Calculated properties

RPBE gives the (001) surface plane of Nb2S [C2/m, No. 12] a RPBE molecular adsorption energy of H2 of -0.15 eV. DFT-r2SCAN gives NaI3O8 [P-4, No. 81] a formation energy per atom of -0.54 eV atom⁻¹. DFT-r2SCAN gives Zr3Ga3Al [C2/m] a cell volume per atom of 18.6 Å³/atom. EOM-CCSD predicts that Cs3Ca2Cl7 [I4/mmm, No. 139] has a F-centre mean absorption energy ⟨E_abs⟩ (EOM-CCSD) of 2.59 eV, a F-centre transition energy (lowest band component, EOM-CCSD) of 2.44 eV and a F-centre absorption band splitting by equation-of-motion CCSD of 0.44 eV.